Relaxed structures from a DFT study of these cases:
- a Ga vacancy with added H near the interface of amorphous HfO2 on amorphous InGaZnO4
- a Ga vacancy near the interface of amorphous HfO2 on amorphous InGaZnO4

They can include metastable forms and reference structures, such as a clean host or a free molecule. Learned potentials proposed many of the starting structures, and made any amorphous part.

A periodic cell (Ga19HHf40In20O160Zn20, charge -1, net moment 1 μB), relaxed in r2SCAN:
260
Lattice="11 0 0 0 11 0 0 0 26.3517" pbc="T T T"
O 7.925 1.067 0.055
O 6.072 8.392 0.106
In 1.738 9.306 0.233
O 4.39 5.696 0.425
O 5.233 0.08 0.45
Ga 0.853 4.338 0.687
O 3.459 8.261 0.656
O 10.364 5.578 0.843
In 9.607 2.103 0.922
Zn 5.268 2.02 0.984
O 0.219 7.944 1.126
O 7.65 9.784 1.523
Zn 6.989 7.466 1.576
O 7.188 5.402 1.68
In 4.894 9.558 1.8
In 1.902 1.045 1.858
O 0.736 2.823 1.944
In 9.708 9.523 1.879
O 0.764 10.28 1.858
O 1.842 5.365 1.961
Zn 7.301 0.597 2.076
O 3.668 2.174 2.155
Ga 9.008 5.503 2.213
In 3.655 6.598 2.18
O 8.784 7.436 2.308
O 6.621 2.393 2.376
Ga 0.679 6.778 2.491
O 9.237 3.656 2.624
O 9.281 0.844 2.685
O 3.246 10.494 2.737
O 5.373 7.734 2.773
Zn 2.974 3.792 2.855
Zn 6.236 4.182 2.934
O 2.025 7.834 3.122
O 5.872 10.836 3.404
O 4.537 4.886 3.456
Ga 1.725 9.645 3.545
O 10.478 5.922 3.628
Zn 4.281 0.967 3.671
In 0.109 3.823 3.768
Zn 8.224 2.413 3.877
O 10.307 9.254 3.937
O 1.231 0.627 4.08
O 2.001 3.991 4.533
O 7.676 5.951 4.532
In 10.233 0.295 4.646
In 9.137 7.567 4.558
In 5.792 7.148 4.735
Ga 6.856 10.35 4.852
O 6.811 3.237 5.016
O 3.676 6.81 4.968
O 7.29 8.616 4.988
O 10.171 2.609 5.156
O 8.215 0.62 5.258
O 3.787 1.782 5.348
O 2.339 9.559 5.322
In 3.653 4.785 5.519
Ga 7.277 4.773 5.897
In 2.086 0.618 6.051
Zn 5.476 2.135 6.067
Ga 3.014 8.063 6.099
O 6 0.082 6.329
O 5.651 5.571 6.316
O 9.86 7.489 6.536
O 0.058 10.634 6.561
O 4.784 8.474 6.706
Ga 10.628 3.076 6.891
Ga 7.765 0.946 7.108
Zn 0.275 8.731 7.08
O 0.057 4.796 7.315
O 8.314 4.831 7.409
O 1.817 7.517 7.368
O 1.018 1.944 7.503
O 3.235 4.491 7.524
Ga 4.913 10.129 7.486
O 6.497 2.223 7.721
Ga 9.687 6.081 7.686
Zn 5.67 7.003 7.667
O 3.198 10.784 7.7
O 9.222 2.166 7.753
Zn 1.681 5.665 8.006
O 8.528 10.578 8.076
In 10.45 0.442 8.465
O 7.265 7.28 8.682
Zn 2.112 2.406 8.991
In 7.847 3.436 8.982
O 5.811 10.403 9.039
Ga 4.264 4.604 9.127
O 4.539 6.51 9.145
O 0.599 9.616 9.073
In 7.63 9.19 9.296
Ga 2.397 10.153 9.258
Zn 5.533 1.401 9.433
O 10.199 6.582 9.358
O 3.981 2.779 9.54
O 6.101 4.512 9.917
O 2.424 5.469 9.936
O 3.608 8.991 9.977
O 2.163 0.677 10.185
O 7.187 1.942 10.332
O 10.032 1.069 10.394
Ga 3.192 7.2 10.399
In 6.323 6.592 10.526
O 1.256 2.924 10.694
O 8.912 4.03 10.734
Ga 9.582 5.759 10.827
Ga 0.07 9.018 10.805
O 9.194 9.225 10.794
O 1.419 7.711 11.099
O 6.453 8.755 11.079
Ga 4.925 9.872 11.095
O 4.989 0.705 11.236
Ga 1.602 4.567 11.347
In 8.352 0.596 11.439
Zn 0.64 1.026 11.511
In 3.368 1.961 11.505
Zn 6.742 3.301 11.717
O 8.119 6.505 11.674
O 4.484 6.727 11.76
O 10.993 5.231 12.019
H 1.53 7.461 12.084
O 0.472 10.191 12.134
O 3.135 3.994 12.278
In 9.716 3.328 12.622
In 8.346 8.498 12.656
Ga 4.276 5.277 12.838
O 4.205 9.438 12.752
O 7.968 2.15 12.919
O 5.961 4.454 13.062
O 7.725 10.532 13.089
O 0.112 1.967 13.207
O 2.776 1.11 13.276
O 1.921 6.71 13.4
O 10.234 7.818 13.456
Zn 5.397 8.296 13.556
Zn 7.448 5.755 13.678
O 9.204 4.855 13.932
O 7.032 7.595 13.943
Zn 0.181 9.507 13.879
Hf 0.101 6.016 14.089
Zn 3.224 10.349 14.073
O 0.854 3.902 14.291
O 4.21 5.709 14.639
Hf 7.361 0.912 14.654
Hf 1.611 1.949 14.662
O 1.846 8.986 14.841
O 5.769 2.291 15.151
Hf 2.873 7.257 15.174
O 0.288 10.985 15.23
O 4.58 8.376 15.386
O 8.744 2.444 15.518
Hf 5.289 4.208 15.47
O 7.062 5.132 15.661
O 1.531 5.836 15.743
O 5.817 10.836 15.696
O 8.534 10.826 15.736
O 2.921 0.243 15.846
O 3.231 2.99 15.802
O 10.06 6.135 15.915
Hf 8.975 4.421 16.084
Hf 9.919 1.033 16.486
Hf 4.526 1.297 16.516
O 0.726 2.072 16.462
Hf 1.252 9.786 16.744
Hf 5.849 9.036 16.788
O 7.503 7.996 16.936
O 10.762 8.291 17.143
O 2.348 7.915 17.16
O 5.262 4.312 17.422
O 10.839 4.251 17.399
Hf 0.523 6.418 17.397
Hf 1.82 3.326 17.598
O 8.244 4.632 17.921
O 5.062 7.431 17.905
O 10.506 10.624 17.872
O 5.862 1.489 18.056
Hf 6.687 6.103 18.138
Hf 9.005 8.746 18.148
O 9.358 1.962 18.256
O 3.44 2.169 18.254
O 2.308 10.361 18.311
O 2.03 5.196 18.52
O 5.08 9.951 18.486
O 7.931 10.386 18.612
Hf 3.498 8.532 18.988
O 1.067 2.299 19.123
Hf 5.216 3.202 19.19
Hf 9.882 3.787 19.2
O 10.555 6.059 19.241
O 8.073 7.174 19.2
Hf 9.64 0.473 19.635
O 5.807 5.304 19.719
O 1.622 7.816 19.699
Hf 6.311 0.257 19.758
Hf 2.553 0.867 19.751
O 9.948 8.846 19.986
O 6.839 2.51 20.188
O 4.558 1.285 20.395
O 8.627 4.759 20.438
Hf 1.368 5.814 20.366
O 0.475 0.163 20.603
O 4.236 7.603 20.631
O 2.986 9.939 20.617
O 9.657 2.261 20.725
O 4.113 3.822 20.78
O 0.347 4.158 20.823
Hf 9.243 6.656 20.863
O 8.106 0.191 20.956
Hf 0.735 9.128 21.062
O 5.989 9.897 21.42
O 2.296 1.953 21.518
Hf 4.681 5.721 21.565
Hf 7.63 3.543 21.725
O 0.142 7.014 21.734
Hf 0.385 2.309 21.815
O 7.93 7.8 21.866
O 2.553 5.932 21.969
Hf 4.176 9.213 22.234
Hf 4.158 2.341 22.341
O 6.52 5.184 22.257
Hf 7.903 9.755 22.387
O 2.07 8.682 22.599
O 10.079 9.529 22.569
O 4.066 0.215 22.841
O 8.936 5.545 22.806
O 6.212 2.441 22.879
O 5.09 7.367 23.059
O 8.797 2.828 23.239
O 4.164 4.289 23.205
O 0.565 0.831 23.428
Hf 1.54 6.946 23.434
O 0.452 3.408 23.511
Hf 7.25 6.694 23.536
O 8.526 0.086 24.017
O 7.233 8.755 24.103
O 3.297 2.117 24.319
Hf 9.705 4.407 24.322
Hf 10.415 10.412 24.367
Hf 7.363 1.985 24.549
O 3.982 9.251 24.491
O 6.146 0.314 24.559
O 0.1 6.014 24.576
O 2.959 6.339 24.695
Hf 4.152 0.227 24.862
O 5.898 5.839 24.875
O 0.623 8.619 24.884
Hf 1.207 2.054 24.96
Hf 3.996 4.335 25.169
O 8.508 6.378 25.201
Hf 4.596 7.412 25.296
O 8.204 3.649 25.524
O 5.569 3.08 25.74
Hf 7.289 10.022 25.778
O 10.841 0.772 25.927
O 10.724 3.304 25.9
Hf 10.165 7.267 25.85
O 9.311 9.24 25.902
O 2.241 3.696 25.986
O 2.406 0.357 26.094
Zn 6.807 4.789 26.247

A periodic cell (Ga19HHf40In20O160Zn20, charge -2), relaxed in r2SCAN:
260
Lattice="11 0 0 0 11 0 0 0 26.3517" pbc="T T T"
O 7.866 1.05 0.055
O 6.055 8.393 0.107
In 1.73 9.309 0.222
O 4.39 5.708 0.438
O 5.185 0.087 0.461
Ga 0.883 4.34 0.71
O 3.442 8.263 0.672
In 9.53 2.164 0.879
O 10.392 5.606 0.904
Zn 5.253 2.028 0.99
O 0.209 7.971 1.115
O 7.632 9.781 1.53
Zn 6.993 7.508 1.599
O 7.191 5.426 1.703
In 4.852 9.566 1.813
O 0.76 10.297 1.845
In 1.895 1.047 1.895
In 9.705 9.569 1.857
O 0.77 2.852 1.983
O 1.858 5.369 1.978
Zn 7.281 0.605 2.064
O 3.671 2.162 2.185
In 3.658 6.599 2.215
Ga 9.004 5.522 2.252
O 8.797 7.465 2.316
O 6.632 2.426 2.362
Ga 0.661 6.769 2.457
O 9.274 0.858 2.637
O 9.235 3.667 2.647
O 5.378 7.756 2.791
O 3.216 10.458 2.821
Zn 2.965 3.774 2.908
Zn 6.212 4.213 2.938
O 1.992 7.829 3.119
O 5.861 10.865 3.393
O 4.516 4.885 3.47
O 10.476 5.939 3.644
Ga 1.631 9.62 3.568
Zn 4.253 0.95 3.704
In 0.118 3.853 3.789
Zn 8.163 2.463 3.867
O 10.348 9.309 3.92
O 1.236 0.653 4.079
O 7.69 6.01 4.543
In 9.157 7.615 4.54
In 10.213 0.391 4.599
O 2.006 4.027 4.587
In 5.815 7.222 4.774
Ga 6.864 10.411 4.839
O 3.695 6.846 4.934
O 6.779 3.317 5.019
O 7.326 8.685 4.973
O 8.192 0.715 5.222
O 10.208 2.672 5.208
O 3.765 1.768 5.37
O 2.111 9.468 5.407
In 3.661 4.84 5.565
Ga 7.288 4.839 5.915
In 2.043 0.653 6.07
Zn 5.441 2.193 6.087
Ga 3.023 8.043 6.114
O 5.995 0.122 6.314
O 5.664 5.646 6.328
O 9.934 7.527 6.49
O 0 10.745 6.487
O 4.797 8.488 6.691
Zn 0.397 8.795 6.853
Ga 10.645 3.111 6.961
Ga 7.752 0.994 7.104
O 8.346 4.919 7.419
O 1.853 7.446 7.378
O 0.065 4.818 7.495
Ga 4.927 10.155 7.469
O 1.026 1.97 7.576
O 3.296 4.508 7.572
O 3.183 10.735 7.647
O 6.494 2.281 7.7
Ga 9.742 6.165 7.684
O 9.208 2.19 7.752
Zn 5.608 7.004 7.752
O 8.479 10.574 8.031
Zn 1.757 5.636 8.14
In 10.412 0.409 8.417
O 7.234 7.319 8.716
O 0.609 9.572 8.848
In 7.829 3.479 8.969
O 5.786 10.441 9.035
Zn 2.09 2.335 9.121
O 4.521 6.483 9.244
Ga 2.401 10.065 9.199
Ga 4.21 4.555 9.284
In 7.609 9.234 9.348
O 10.19 6.821 9.381
Zn 5.535 1.405 9.481
O 3.986 2.694 9.554
O 6.099 4.504 10.025
O 3.61 8.96 10.014
O 2.475 5.298 10.088
O 2.191 0.557 10.194
O 10.047 1.003 10.334
O 7.211 1.961 10.302
Ga 10.985 8.518 10.286
Ga 3.158 7.132 10.51
O 9.011 4.065 10.611
In 6.336 6.615 10.59
O 9.284 9.157 10.749
Ga 9.626 5.803 10.821
O 1.37 2.793 10.915
O 1.423 7.623 10.977
O 6.434 8.772 11.091
Ga 4.9 9.861 11.123
O 5.04 0.684 11.317
In 8.392 0.694 11.479
Zn 0.597 0.9 11.492
In 3.387 1.863 11.595
H 1.708 9.942 11.633
Zn 6.748 3.358 11.724
Ga 1.688 4.431 11.684
O 8.164 6.512 11.68
O 10.991 5.254 11.924
O 4.531 6.739 11.875
O 0.768 9.91 11.868
O 3.462 3.916 12.221
In 9.812 3.31 12.513
In 8.564 8.533 12.708
O 4.161 9.428 12.781
O 7.906 2.226 12.905
Ga 4.409 5.26 12.941
Zn 1.118 8.292 12.997
O 7.785 10.519 13.023
O 10.696 1.564 13.108
O 6.164 4.566 13.161
O 2.574 0.986 13.303
O 10.337 7.528 13.375
O 2.081 6.567 13.512
Zn 5.463 8.281 13.483
O 1.072 3.897 13.606
Zn 7.731 5.847 13.745
O 7.147 7.659 13.907
O 9.335 4.678 14.012
Hf 0.218 5.779 14.126
Zn 3.221 10.306 14.181
Hf 1.271 2.031 14.436
Hf 7.357 0.893 14.629
O 4.287 5.5 14.784
O 1.854 8.829 14.824
O 5.571 2.239 15.042
Hf 2.981 7.099 15.312
O 4.683 8.214 15.331
Hf 5.711 4.207 15.379
O 0.635 0.344 15.599
O 8.703 10.822 15.555
O 8.357 2.389 15.663
O 7.331 5.249 15.749
O 5.946 10.819 15.722
O 2.765 2.553 15.827
O 10.96 2.795 15.89
O 1.645 5.613 15.883
O 10.203 6.013 15.931
O 3.278 10.721 16.084
Hf 9.204 4.227 16.181
Hf 9.892 1.061 16.481
Hf 4.451 1.261 16.494
Hf 1.272 9.74 16.684
Hf 5.819 9.031 16.769
O 7.496 8.03 16.923
O 10.788 8.245 17.149
O 2.386 7.812 17.191
O 5.362 4.236 17.315
Hf 1.719 3.327 17.445
Hf 0.59 6.402 17.454
O 10.876 4.322 17.65
O 10.407 10.575 17.841
O 5.075 7.383 17.899
O 5.8 1.444 18.028
O 8.31 4.573 17.974
Hf 6.748 6.075 18.078
Hf 9.02 8.747 18.114
O 9.311 1.965 18.264
O 3.43 2.268 18.252
O 2.204 10.239 18.367
O 5.07 9.892 18.536
O 2.106 5.096 18.576
O 7.907 10.37 18.596
O 0.999 1.996 18.707
Hf 3.514 8.477 18.989
Hf 5.184 3.199 19.12
O 8.111 7.141 19.163
Hf 9.807 3.766 19.283
O 10.587 6.081 19.332
Hf 9.621 0.441 19.602
Hf 6.272 0.233 19.729
Hf 2.516 0.832 19.658
O 5.828 5.263 19.663
O 1.649 7.737 19.713
O 9.954 8.828 19.987
O 6.809 2.479 20.144
O 4.519 1.256 20.369
Hf 1.378 5.72 20.372
O 0.452 0.151 20.61
O 8.636 4.771 20.559
O 4.254 7.579 20.65
O 2.957 9.903 20.623
O 9.638 2.207 20.755
O 4.138 3.816 20.777
O 0.406 4.005 20.754
O 8.082 0.165 20.93
Hf 9.251 6.705 20.879
Hf 0.774 9.097 21.023
O 2.242 1.962 21.393
O 5.959 9.906 21.446
Hf 4.677 5.701 21.548
Hf 7.521 3.511 21.698
Hf 0.346 2.21 21.848
O 0.151 6.997 21.767
O 7.871 7.816 21.844
O 2.552 5.912 21.985
Hf 4.159 9.203 22.233
Hf 4.102 2.313 22.296
O 6.51 5.186 22.265
Hf 7.878 9.768 22.379
O 2.058 8.669 22.609
O 10.044 9.527 22.576
O 4.012 0.203 22.834
O 6.142 2.398 22.864
O 8.953 5.66 22.886
O 5.08 7.372 23.087
O 8.688 2.893 23.247
O 4.149 4.268 23.201
Hf 1.523 6.937 23.432
O 0.593 0.793 23.451
O 0.379 3.368 23.514
Hf 7.24 6.712 23.544
O 8.499 0.11 24.013
O 7.25 8.749 24.117
O 3.244 2.102 24.285
Hf 9.682 4.408 24.327
Hf 10.384 10.402 24.362
O 3.944 9.252 24.515
O 6.109 0.293 24.558
Hf 7.29 1.989 24.563
O 0.091 6.004 24.611
O 2.95 6.324 24.704
Hf 4.113 0.23 24.854
O 5.885 5.816 24.875
O 0.598 8.621 24.885
Hf 1.187 2.055 24.988
Hf 4.007 4.34 25.161
O 8.467 6.349 25.289
Hf 4.576 7.405 25.307
O 8.234 3.596 25.608
O 5.568 3.047 25.712
Hf 7.264 10.017 25.781
O 10.78 0.807 25.918
O 10.742 3.349 25.926
Hf 10.147 7.263 25.866
O 9.293 9.247 25.908
O 2.261 3.681 25.995
O 2.373 0.377 26.107
Zn 6.875 4.853 26.242

A periodic cell (Ga19HHf40In20O160Zn20, charge -2), relaxed in r2SCAN:
260
Lattice="11 0 0 0 11 0 0 0 26.3517" pbc="T T T"
O 7.865 1.045 0.055
O 6.052 8.393 0.109
In 1.732 9.308 0.22
O 4.391 5.705 0.443
O 5.186 0.085 0.464
Ga 0.884 4.34 0.712
O 3.44 8.26 0.676
In 9.523 2.168 0.872
O 10.395 5.606 0.907
Zn 5.249 2.025 0.988
O 0.208 7.972 1.116
O 7.628 9.778 1.534
Zn 6.987 7.497 1.592
O 7.188 5.421 1.698
In 4.851 9.562 1.813
In 9.703 9.573 1.847
O 0.758 10.296 1.842
In 1.893 1.044 1.893
O 0.777 2.853 1.988
O 1.855 5.368 1.982
Zn 7.276 0.602 2.058
O 3.671 2.154 2.187
Ga 9 5.517 2.244
In 3.652 6.597 2.215
O 8.793 7.46 2.305
O 6.636 2.427 2.35
Ga 0.654 6.767 2.455
O 9.271 0.859 2.632
O 9.235 3.665 2.641
O 5.375 7.751 2.79
O 3.215 10.446 2.827
Zn 2.956 3.768 2.9
Zn 6.201 4.208 2.924
O 1.985 7.825 3.121
O 5.857 10.866 3.391
O 4.508 4.876 3.467
O 10.47 5.937 3.643
Ga 1.623 9.616 3.564
Zn 4.244 0.941 3.706
In 0.114 3.853 3.788
Zn 8.158 2.457 3.853
O 10.342 9.308 3.913
O 1.239 0.64 4.079
O 7.681 6.006 4.534
In 9.143 7.617 4.516
In 10.209 0.394 4.586
O 2.001 4.012 4.585
In 5.807 7.22 4.772
Ga 6.859 10.408 4.835
O 3.688 6.837 4.929
O 6.766 3.301 5.006
O 7.319 8.681 4.97
O 8.187 0.709 5.221
O 10.196 2.655 5.192
O 3.757 1.753 5.376
O 2.076 9.442 5.415
In 3.657 4.828 5.555
Ga 7.271 4.825 5.892
In 2.039 0.641 6.076
Zn 5.438 2.177 6.081
Ga 3.019 8.027 6.117
O 5.988 0.114 6.31
O 5.658 5.638 6.321
O 9.935 7.526 6.463
O 10.987 10.762 6.476
O 4.792 8.479 6.683
Zn 0.406 8.809 6.774
Ga 10.644 3.076 6.942
Ga 7.755 0.984 7.101
O 0.081 4.793 7.415
O 8.342 4.897 7.389
O 1.836 7.429 7.37
Ga 4.918 10.145 7.468
O 1.026 1.956 7.578
O 3.298 4.5 7.564
Ga 9.755 6.114 7.59
O 6.497 2.273 7.692
Zn 5.611 6.996 7.744
O 3.168 10.701 7.65
O 9.213 2.179 7.77
O 8.493 10.571 8.028
Zn 1.755 5.615 8.11
In 10.423 0.397 8.429
O 7.228 7.322 8.714
O 0.602 9.544 8.803
In 7.815 3.483 8.958
O 5.801 10.442 9.015
Zn 2.072 2.332 9.132
O 4.509 6.486 9.229
Ga 2.386 10.04 9.22
Ga 4.204 4.568 9.279
O 10.188 6.698 9.319
In 7.613 9.239 9.335
Zn 5.525 1.405 9.465
O 3.977 2.71 9.547
O 6.109 4.52 10.005
O 3.632 8.969 10.027
O 2.432 5.348 10.067
Ga 10.92 8.32 10.053
O 2.162 0.557 10.171
O 7.197 1.973 10.298
O 10.084 0.904 10.38
Ga 3.144 7.15 10.5
O 9.013 4.013 10.624
In 6.321 6.634 10.588
O 9.351 9.077 10.698
Ga 9.598 5.748 10.819
O 1.37 2.799 10.927
O 1.402 7.77 10.931
O 6.473 8.795 11.088
Ga 4.924 9.863 11.145
O 5.02 0.689 11.278
In 8.375 0.728 11.473
Zn 0.632 0.805 11.536
In 3.394 1.905 11.589
Zn 6.779 3.392 11.726
Ga 1.688 4.45 11.674
O 8.16 6.502 11.656
O 4.519 6.77 11.846
H 2.089 9.994 11.815
O -0.001 5.29 11.907
O 3.478 3.98 12.159
O 1.297 10.121 12.35
In 9.863 3.299 12.543
In 8.584 8.533 12.669
O 4.22 9.472 12.821
O 7.935 2.242 12.908
Ga 4.41 5.304 12.932
Zn 1.103 8.306 12.958
O 7.813 10.524 13.009
O 10.764 1.564 13.129
O 6.163 4.591 13.148
O 2.78 1.19 13.422
O 10.344 7.557 13.377
O 2.086 6.607 13.489
O 1.08 3.931 13.597
Zn 5.515 8.374 13.572
Zn 7.734 5.851 13.749
O 7.182 7.672 13.89
O 9.355 4.696 14.004
Hf 0.229 5.816 14.128
Zn 3.1 10.348 14.12
Hf 1.319 2.077 14.457
Hf 7.38 0.902 14.638
O 4.284 5.52 14.771
O 1.857 8.82 14.881
O 5.602 2.257 15.056
Hf 2.989 7.131 15.319
Hf 5.7 4.224 15.383
O 4.714 8.213 15.382
O 8.734 10.835 15.549
O 0.673 0.375 15.61
O 8.392 2.396 15.656
O 7.337 5.243 15.731
O 5.974 10.829 15.733
O 2.792 2.612 15.87
O 10.987 2.824 15.904
O 1.645 5.653 15.869
O 10.207 6.032 15.933
O 3.285 10.74 16.068
Hf 9.217 4.244 16.181
Hf 9.921 1.079 16.478
Hf 4.455 1.271 16.485
Hf 1.295 9.757 16.692
Hf 5.841 9.055 16.805
O 7.511 8.039 16.928
O 2.411 7.808 17.224
O 10.805 8.259 17.164
O 5.371 4.26 17.324
Hf 1.725 3.339 17.479
Hf 0.603 6.419 17.457
O 10.884 4.343 17.662
O 10.415 10.59 17.845
O 5.1 7.402 17.937
O 5.798 1.451 18.032
O 8.316 4.588 17.97
Hf 6.749 6.088 18.096
Hf 9.033 8.756 18.12
O 9.32 1.979 18.26
O 3.434 2.273 18.276
O 2.228 10.249 18.377
O 2.115 5.112 18.586
O 5.074 9.906 18.563
O 7.908 10.376 18.593
O 1 1.999 18.728
Hf 3.519 8.485 19.005
Hf 5.189 3.206 19.123
O 8.116 7.154 19.173
Hf 9.806 3.779 19.283
O 10.591 6.098 19.339
Hf 9.627 0.454 19.6
Hf 6.277 0.244 19.737
Hf 2.526 0.838 19.67
O 5.835 5.272 19.679
O 1.654 7.75 19.732
O 9.959 8.84 19.995
O 6.816 2.486 20.145
O 4.528 1.261 20.386
Hf 1.378 5.733 20.38
O 0.451 0.161 20.621
O 8.635 4.783 20.56
O 2.957 9.912 20.641
O 4.256 7.586 20.67
O 9.636 2.22 20.755
O 4.145 3.82 20.782
O 0.408 4.016 20.757
O 8.09 0.169 20.931
Hf 9.255 6.715 20.884
Hf 0.776 9.108 21.038
O 2.246 1.971 21.404
O 5.964 9.914 21.459
Hf 4.681 5.703 21.557
Hf 7.527 3.518 21.7
Hf 0.348 2.218 21.846
O 0.152 7.003 21.778
O 7.872 7.819 21.851
O 2.554 5.914 21.994
Hf 4.162 9.206 22.243
Hf 4.106 2.318 22.301
O 6.513 5.189 22.275
Hf 7.879 9.771 22.38
O 2.062 8.673 22.622
O 10.049 9.529 22.583
O 4.012 0.208 22.843
O 6.149 2.401 22.867
O 8.956 5.662 22.891
O 5.084 7.376 23.101
O 8.693 2.896 23.249
O 4.152 4.271 23.206
Hf 1.525 6.94 23.437
O 0.594 0.798 23.454
O 0.382 3.373 23.517
Hf 7.243 6.714 23.551
O 8.502 0.117 24.012
O 7.258 8.752 24.123
O 3.249 2.109 24.294
Hf 9.685 4.41 24.329
Hf 10.385 10.407 24.364
O 3.945 9.254 24.524
O 6.11 0.293 24.56
Hf 7.296 1.985 24.559
O 0.094 6.005 24.618
O 2.95 6.321 24.711
Hf 4.114 0.232 24.858
O 5.888 5.817 24.881
O 0.596 8.623 24.889
Hf 1.189 2.059 24.989
Hf 4.006 4.339 25.165
O 8.469 6.347 25.294
Hf 4.576 7.402 25.309
O 8.241 3.588 25.614
O 5.572 3.051 25.716
Hf 7.262 10.016 25.783
O 10.781 0.812 25.922
O 10.745 3.352 25.928
Hf 10.147 7.265 25.868
O 9.294 9.253 25.913
O 2.263 3.68 26.003
O 2.373 0.377 26.11
Zn 6.869 4.835 26.241
